## Ti diffusion along the Σ5 (310)[001] symmetric tilt grain boundary in bcc W
RPBE results
remark: the same calculation in r2SCAN missed its lab check
migration barrier of the pair of substitutional Ti and a vacancy on W sites (along [001]): 2.17 eV
migration barrier of the pair of substitutional Ti and a vacancy on W sites (along [1-30]): 2.23 eV
migration barrier of the Ti interstitial or interstitialcy (along [001]): 0.78 eV
migration barrier of the Ti interstitial or interstitialcy (along [1-30]): 0.78 eV

## TiN(111)/orthorhombic Hf0.5Zr0.5O2/TiN(111) stack with 5.6 additional O atoms per nm², added N atom (bonded to 3 Ti at 2.08 to 2.12 Å and 1 Zr at 2.10 Å; 1.3 Å outside the electrode's outer plane that the polarization points away from) at N on O's site (1.3 Å outside the electrode's outer plane that the polarization points away from) in a stack
r²SCAN results
remark: one small model of the interface; the oxide has a head-to-head domain wall
Bader charge of N (ground state): -1.74 e